Computed values

r2SCAN+rVV10 on rescaled r2SCAN geometries gives interstitial S (S<sub>i</sub>) in titanium monosilicide (TiSi) [Pnma] (in equilibrium with H<sub>2</sub>S and H<sub>2</sub> at 1 bar each, compound phases excluded) (remark: not checked against measurements) a common logarithm of the equilibrium S-to-host atom ratio in solid solution at 100 °C of -44.1, a common logarithm of the equilibrium S-to-host atom ratio in solid solution at 400 °C of -25.8 and a common logarithm of the equilibrium S-to-host atom ratio in solid solution at 800 °C of -17.2.
ωB97M-V/SMD//B3LYP-D4 gives the second transition state in the aqueous cleavage of the Ge-N bond of GeF3-NH2 (a cluster model of the oxidised surface of a nitride of Ge) by HF with H3O⁺ (3 further explicit waters, etchant at 1 mol/L, its parts already together, associative path; at this point: H transfer) a Wiberg bond index (WBI) for the Ge-N bond to the departing group of 0.73, an IAO-derived charge of the germanium center of 1.90 e and an IAO charge on the leaving N of -0.87 e.
r2SCAN gives vanadium diffusing interstitially in ditantalum carbide (Ta<sub>2</sub>C) [P-3m1] a QTAIM (Bader) net atomic charge of V at the saddle point of 0.29 e, a transition-state vanadium magnetic moment of 0 μB, a V<sub>rel</sub> (saddle point) of 19.3 Å^3, a nearest vanadium-carbon distance at the transition state of 1.90 Å and a nearest vanadium-tantalum distance at the transition state of 2.12 Å.
r2SCAN+rVV10 predicts that anatase TiO<sub>2</sub> (101) (bulk I41/amd, free-standing slab, 6 cation layers) (bare 2×1 supercell of 39 Å² with 1 Ge substituting for Ti, dopants in cation layer 2 from the surface) (remark: this method missed its lab check) has a segregation energy of germanium relative to the middle of the film, negative if favourable of -0.028 eV per Ge.
rev-vdW-DF2//r2SCAN+rVV10 gives the ligand transfer F* + SiHCl(CH3)2 → Cl* + SiHF(CH3)2, which hands Cl to a top In atom (originally bonded to 3 O and 3 F) on fluorinated In<sub>2</sub>O<sub>3</sub>(111) surface of the bixbyite phase at a F coverage of 3.4 nm⁻² (in-plane supercell area: 1.78 nm2) (remark: not checked against measurements; the reagent may bind far more strongly at the surface's O) an adsorption energy before reaction (negative if bound) of -0.37 eV.
PBEsol predicts that randomly placed Ti atoms on Al sites in IrAl [Pm-3m] (c = 2.8/100 per lattice site, or 6% relative to Al sites only) has a typical nearest-neighbour Ti–Ti separation of 4.42 Å, a typical distance d(Ti–Al) to the closest Al atom of 2.99 Å, a typical distance d(Ti–Ir) to the closest Ir atom of 2.60 Å, a typical nearest-neighbour Al–Al separation of 2.99 Å, a typical distance d(Al–Ir) to the closest Ir atom of 2.59 Å and a typical nearest-neighbour Ir–Ir separation of 2.99 Å.
rev-vdW-DF2 gives dissociation of cyclic CH(SiI)CHCHCHCH* into (Cp)* + SiI* on Si-terminated Mo<sub>5</sub>Si<sub>3</sub>(110) (remark: the barrier may be far too high, as the path may not begin at the reactant's lowest pose) a breaking Si-C bond distance at the TS of 2.78 Å, a TS imaginary mode frequency with a frozen slab (absolute value) of 125 1/cm, a total net Bader charge of the adsorbed species in the TS geometry of -1.12 e and a ΔZPE‡ (forward) of -0.04 eV.
r2SCAN predicts that F on O's site in amorphous In-Zn oxide (In:Zn = 1:3) (at an O site originally bonded to Zn at 1.95 Å, Zn at 2.00 Å, Zn at 2.03 Å, In at 2.05 Å, Fermi level at the conduction band minimum, against ½F2 and ½O2) (remark: a learned potential made the glass; not checked against measurements; one site in one model; includes a lasting rearrangement of the glass) has a formation energy in charge state +1 of -1.30 eV.
RPBE//rev-vdW-DF2 gives the reaction SiH2Cl2* → SiHCl2* + H* on Ni-terminated δ-Ni2Si(100) (axes b < a < c) precovered with 5.7 Cl per nm² (1.05 nm² cell) (remark: the layer rearranges into a higher form than its reference, and a lower one may exist) an activation barrier relative to the adsorbed reactant of 0.35 eV and an activation barrier for the back reaction starting from separately adsorbed products of 0.44 eV.
DD-PBE0 on HSE06 geometries predicts that the Cl–Sc complex (Cl<sub>O</sub>–Sc<sub>Zr</sub>) in monoclinic zirconium(IV) oxide (charge +1, spin 1/2, on the O site with 3 Zr at a mean 2.09 Å, about C1 symmetry, nucleus: Zr with 6 O at 2.03 to 2.28 Å and 1 Cl at 2.54 Å, 4.92 Å from the atom with the most spin) (remark: this charge is never the stable one; the isotropic part lacks core polarization) has a ⁹¹Zr anisotropic hyperfine coupling constant b (A∥ = a + 2b) of -3.34 MHz.
r2SCAN+rVV10 on r2SCAN geometries gives the recoil ejection of MgF from the surface of MgO(100) with each replaced O exchanged for 2 F, 8.5 per nm², starting from the bare surface (kick along the outward normal to the group MgF as a whole with ligands that it shared with its neighbours, which has 3 Mg-F, 1 Mg-O and 1 F-Mg bonds to the surface and whose Mg is outermost, 1.41 nm² cell at 0 K) (remark: not checked against measurements) an E<sub>removal</sub> (neutral MgF to infinite separation, unrelaxed) of 10.27 eV.
r2SCAN+rVV10 predicts that a wurtzite Al<sub>0.75</sub>Y<sub>0.25</sub>N(0001) film sandwiched between Zr-terminated ZrN(111) electrodes under short-circuit conditions (8-cation-layer film, minority cations ordered in zigzag chains, rocksalt ZrN electrodes strained to the film lattice, monodomain with sharp interfaces, at the contact where P points away from the electrode) (remark: not checked against measurements) has a distance between the film's outermost cation plane and the first electrode plane of 2.38 Å, a Δz<sub>buckling</sub> (first electrode layer) of 0.02 Å, an areal Bader charge density of the nearer half of the electrode of 7.13 e/nm², an average Bader charge of the film's outermost N atoms of -2.27 e and a height of the film's outermost N atom relative to its last cation plane of 0.79 Å.
harmonic transition-state theory on optB88-vdW//rev-vdW-DF2 predicts that the bond-breaking step that turns adsorbed Hf(NH<sub>2</sub>)F<sub>2</sub> into adsorbed Hf(NH<sub>2</sub>)F plus fluorine adatom on Hf/N-terminated HfN(100) (remark: the same calculation in rev-vdW-DF2 missed its lab check on barriers) has a log10(k<sub>f</sub>/s⁻¹) at 200 °C of 3.1, a log10(k<sub>f</sub>/s⁻¹) at 300 °C of 4.7, a log10(k<sub>f</sub>/s⁻¹) at 400 °C of 5.8 and a log10(k<sub>rev</sub>/s⁻¹) at 300 °C, per site at unit coverages of 5.8.
r2SCAN gives an O atom (bonded to 1 In and 3 Zn; to 1 In and 2 Zn without the defect; 3.99 Å from the defect) at interstitial H (charge +1; as a hydroxyl; nearest metals Zn at 2.4 Å, Zn at 2.5 Å, Zn at 2.5 Å, Zn at 2.7 Å and In at 3.2 Å) in amorphous In-Ga-Zn oxide (In:Ga:Zn = 1:1:4) (remark: not checked against measurements; a learned potential made the glass; without the cell's charged background, about 0.2 eV higher per unit of positive charge; with the core hole its sign may differ) an initial-state ΔBE(O 1s) vs. the O mean in the defect-free film of -0.07 eV and an initial-state O 1s core-level shift (CLS) from the same atom's binding energy in the pristine structure of 0.16 eV.
DD-PBE0 on HSE06 geometries gives Hf incorporated on the Ga sublattice (Hf<sub>Ga</sub>) in zinc-blende gallium monophosphide [F-43m] (charge -1, spin 1, about C3v symmetry, nucleus: P with 3 Ga at 2.34 Å and 1 Hf at 2.49 Å, 2.49 Å from the atom with the most spin) a site spin magnetisation (Voronoi-cell integration) of 0.058 electrons.
ωB97M-V//r2SCAN+rVV10 gives Zr(NEtMe)4 adsorbed on α-cristobalite SiO2(101) with 4.9 F per nm² (0.61 intact molecules per nm²) (remark: not checked against measurements) an energy of adsorption, negative when adsorption is favorable of -0.78 eV.
LAK on r2SCAN geometries gives an O atom (bonded to 3 In and 1 Zn at 2.07 to 2.26 Å) in amorphous In-Ga-Zn oxide (In:Ga:Zn = 5:1:3) (defect-free, quenched sample 6) (remark: such values missed their lab check; a learned potential made the glass) a ¹⁷O QCC (C_Q) of 2.10 MHz.
HSE06 on r2SCAN geometries gives an O atom (bonded to 3 In, 1 Ga and 1 Zn; to 1 In, 1 Ga and 1 Zn without the defect; 2.62 Å from the defect) at an O vacancy with one H 4.2 Å away (charge -1; as H on metal; the missing O was bonded to 2 In and 2 Ga; the metals nearest to the vacant site are In at 1.6 Å, Zn at 1.8 Å, Ga at 1.9 Å, Ga at 3.1 Å and Ga at 3.6 Å) in amorphous In-Ga-Zn oxide (In:Ga:Zn = 2:3:1) (remark: such values missed their lab check; a learned potential made the glass; it may ionize in a larger cell; metals trap two of the electrons, and in HSE06 such forms are almost never as stable as charge +1) a ¹⁷O QCC (C_Q) of 3.13 MHz.
r2SCAN predicts that an In atom (neighbours O at 2.05, 2.11, 2.13, 2.25 and 2.26 Å; nearest metal Ga at 3.01 Å; 5.11 Å from the defect) at an O vacancy with one H 3.7 Å away (charge 0; as H on metal; the missing O was bonded to 3 Ga; the metals nearest to the vacant site are Ga at 1.8 Å, Ga at 1.9 Å, In at 2.7 Å, Ga at 2.9 Å and Ga at 3.8 Å) in amorphous In-Ga oxide (In:Ga = 1:2) (remark: not checked against measurements; a learned potential made the glass; this method's Ga and In couplings were 30 to 70% too small in two measured radicals; the isotropic part lacks core polarization; this form is never the stable one in HSE06) has an isotropic part of the ¹¹⁵In hyperfine tensor of 81.0 MHz, a principal hyperfine parameter A<sub>ii</sub> of ¹¹⁵In (smallest in magnitude) of 79.6 MHz, a principal hyperfine parameter A<sub>ii</sub> of ¹¹⁵In (second largest in magnitude) of 79.9 MHz and a ¹¹⁵In A-tensor principal value (largest by absolute value) of 83.5 MHz.
r2SCAN on HSE06 geometries gives the Hf–Zn complex (Hf<sub>In</sub>–Zn<sub>Ga</sub>) in indium gallium zinc oxide (InGaZnO<sub>4</sub>) [P2/m] (Ga and Zn ordered in rows, charge +1, spin 1/2, on the In site with 6 O at a mean 2.19 Å, about Cs symmetry, nucleus: Ga with 5 O at 1.88 to 1.99 Å, 1.94 Å from the atom with the most spin) (remark: the isotropic part lacks core polarization; in a test radical the isotropic part was over 25% off the all-electron value) an A<sub>iso</sub>(⁶⁹Ga) of -63.4 MHz and an axial hyperfine coupling constant b of ⁶⁹Ga (with A∥ = a + 2b) of 0.98 MHz.
HSE06 predicts that an As vacancy near the interface of Al<sub>0.25</sub>Ga<sub>0.75</sub>As strained in-plane to the GaAs(001) lattice (7.8 Å deep in Al<sub>0.25</sub>Ga<sub>0.75</sub>As from interface 2, site coordinated by 1 Al and 3 Ga) (remark: one site in one model; a metastable level; not converged with the cell's size; this method missed its lab check; includes rebonding) has an E<sub>T</sub>,vert(-2→-3) − E<sub>V</sub>(GaAs) of 1.43 eV, a Franck-Condon relaxation energy in charge state -3 after the vertical transition from -2 of 0.35 eV, an E<sub>T</sub>,vert(-3→-2) − E<sub>V</sub>(GaAs) of 0.78 eV, a Franck-Condon relaxation energy in charge state -2 after the vertical transition from -3 of 0.30 eV and a total mass-weighted displacement, -2/-3 of 3.5 amu^½ Å.
HSE06 (partly with r2SCAN force constants) + T-matrix and Boltzmann transport gives Au incorporated on the Hf sublattice (Au<sub>Hf</sub>) in monoclinic hafnium(IV) oxide [P2<sub>1</sub>/c] (1E20 defects/cm3 of charge -3, Au shifted off its lattice site (interstitial-like, adjacent vacancy), no phonon scattering by carriers, direction-averaged) (remark: the same calculation in r2SCAN missed its lab check on dopants that give free carriers; the defect's scattering is probably a little low; the host's anharmonic force constants fit less well than usual) a k<sub>L</sub> (T = 300 K, boundary scattering length 20 nm) of 4.06 W/m·K, a k<sub>L</sub> (T = 300 K, boundary scattering length 100 nm) of 5.46 W/m·K and a k<sub>L</sub> (T = 300 K, boundary scattering length 1000 nm) of 7.20 W/m·K.
PBEsol (partly with r2SCAN force constants) + T-matrix and Boltzmann transport gives Sb incorporated on the Te sublattice (Sb<sub>Te</sub>) in cubic zinc telluride (1×10²⁰ cm⁻³ of defects in the -1 charge state, neglecting phonon-carrier scattering) (remark: the same calculation in r2SCAN missed its lab check on dopants that give free carriers; the defect's scattering is probably a little low; the change in the bonds probably reaches beyond the atoms calculated) a phonon thermal conductivity at 200 K of 33.0 W/m·K, a phonon thermal conductivity at 400 K of 14.1 W/m·K and a phonon thermal conductivity at 600 K of 8.23 W/m·K.
ωB97X-D3(BJ) predicts that the first-order saddle point on the gas-phase protolysis pathway from Mo(CH<sub>2</sub>CHCH<sub>2</sub>)<sub>4</sub> + HCOOH to Mo(CH<sub>2</sub>CHCH<sub>2</sub>)<sub>3</sub>(HCOO) + CH<sub>3</sub>CHCH<sub>2</sub> (reaction path with spin multiplicity 1) has a distance between the H and C atoms of the bond being made of 1.42 Å and a H–C Mayer bond order (forming bond) of 0.36.